{"formula": "NaY2AgSe4", "sg": "P2/m", "case": "neutral vacancy on the selenium sublattice (V_Se) (next to 1 Ag, 2 Na and 3 Y), 32-atom host supercell, chemical potentials taken from the elemental phases", "xc": "DFT (PBEsol)", "E_f [eV]": 3.03}
{"formula": "MgLa3Zn4", "sg": "R-3m", "case": "(10-10) surface, 7.3 Å thick film", "xc": "DFT (PBEsol)", "surface energy σ [J m-2]": 1.04}
{"formula": "Ba2Sn3PbTe6", "sg": "Cm", "xc": "BLYP", "conduction-band effective mass [m_e]": 0.19}
{"formula": "CuBC4N4", "sg": "P-43m", "case": "rhenium substitutional on copper (Re_Cu), 1 of 4 replaced", "xc": "SCAN+rVV10", "remark": "doubtful: it includes the strain energy of another functional's geometry", "substitution energy E_sub [eV]": 4.27}
{"formula": "Sc2PdZn6", "sg": "C2/m", "case": "(110) surface, 9.5 Å thick film", "xc": "BLYP", "N(E) within ~0.2 eV of E_F [states/eV per atom]": 0.635}
{"formula": "Y2Pt2Pd4B", "sg": "I4/mmm", "xc": "r²SCAN+SOC", "N(E) within ~0.4 eV of E_F [states/eV per atom]": 0.338}
{"formula": "gahnite (ZnAl2O4)", "case": "sulfur substitutional on oxygen (S_O), 1 of 16 replaced", "xc": "hybrid DFT (HSE06)", "calculated largest spacing between adjacent energy levels near the Fermi level [eV]": 4.522, "calculated energy gap between occupied and unoccupied states [eV]": 4.522}
{"formula": "LaScAgGa", "sg": "F-43m", "case": "neutral scandium on the lanthanum site (Sc_La), 32-atom host supercell, chemical potentials taken from the elemental phases", "xc": "DFT (r2SCAN)", "E_f [eV]": -0.19}